Computed values

1. the reaction Ir(hfac)(CO)2* → Ir(CF3C(O)CC(CF3)O)(CO)2* + H* on Ir(111) precovered with 5.6 CO per nm², 1.61 nm² cell, hfac: hexafluoroacetylacetonate: rev-vdW-DF2 C-H bond length in the transition state (breaking bond) 1.45 Å, rigid-slab imaginary frequency at the first-order saddle point, given as a positive number 666 cm^-1, Bader charge on the adsorbate in the transition state (net) -0.46 e, zero-point energy correction to the forward activation energy -0.17 eV
2. the reaction CH3CH(CH3)OH* → CH3C(CH3)OH* + H* on Rh(111) precovered with 3.0 PF3 per nm², 1.01 nm² cell: rev-vdW-DF2 C-H bond length in the transition state (breaking bond) 1.53 Å, rigid-slab imaginary frequency at the first-order saddle point, given as a positive number 838 cm^-1, Bader charge on the adsorbate in the transition state (net) 0.15 e, zero-point energy correction to the forward activation energy -0.17 eV